Simulation summary

r2SCAN+rVV10 run on Zn7(CN2)6(OH)F (space group Imm2) finished: crystal density = 3.41 g/cm^3, energy relative to competing phases = 30 meV/atom, cohesion energy = 4.73 eV per atom
r2SCAN run on BaPbLa2Ga2O8 (space group P-1, #2) finished: crystal density = 6.89 g/cm^3, energy relative to competing phases = 53 meV/atom, cohesion energy = 5.62 eV per atom